Computed values

compound, case, functional, remark, result
β-Si₃N₄(0001) terminated with 6.0 NH₂ and 6.0 NH groups per nm², "reaction Ga-N-H* + AlMe3 → Ga-N-AlMe2* + CH4 (next cycle's ligand exchange; following N-H* + GaMe3 → N-GaMe2* + CH4 and then N-GaMe2* + NH3 → N-GaMe(NH2)* + CH4 and then N-GaMe(NH2)* + NH3 → N-Ga(NH2)2* + CH4; the grafted Ga is bonded to one N and one NH2 of the surface), simulation box cross-sectional area: 1.50 nm2", r²SCAN+rVV10, -, saddle-point distance R(H···C) of the bond formed in the reaction 1.40 Å; saddle-point distance R(Al···N) of the bond formed in the reaction 1.88 Å; TS bond length of the scissile N-H bond 1.39 Å; TS bond length of the scissile Al-C bond 2.19 Å; lower bound on the magnitude of the TS imaginary frequency 1350 1/cm
antipolar orthorhombic (Pbca) Hf0.5Zr0.5O2 with La on 3.12% of the cation sites and F on 1.56% of the anion sites, "stress-free, one quasi-random Zr16Hf15LaO63F cell", r²SCAN+rVV10, -, "Q_Bader(La), mean 2.16 e; Q_Bader(Hf), mean 2.73 e; Q_Bader(Zr), mean 2.69 e; Q_Bader(O), mean -1.35 e; Q_Bader(F), mean -0.81 e"
bare (111)-oriented silver surface, "ordered monolayer of the amine C4H11N (R-NH2 → RNH2*, R = butyl), 4.63 molecules/nm², 1 per cell", optB88-vdW on rev-vdW-DF2 geometries, not checked against measurements, "per-molecule reaction energy ΔEr (from the uncoated surface and gaseous reactant, ΔEr < 0 favorable) -0.86 eV"
amorphous Ga-Zn mixed oxide with a molar Ga-to-Zn ratio of 1:1, "O atom (bonded to 2 Ga and 2 Zn; to 2 Ga and 1 Zn without the defect; 3.59 Å from the defect) at an O vacancy (charge +2; the missing O was bonded to 2 Ga and 1 Zn; nearest metals Zn at 2.1 Å, Ga at 2.1 Å, Ga at 2.5 Å, Ga at 3.1 Å and Ga at 3.7 Å)", HSE06 on r²SCAN geometries, such values missed their lab check; a learned potential made the glass; includes a lasting rearrangement of the glass, C_Q (e²qQ/h) of ¹⁷O 2.75 MHz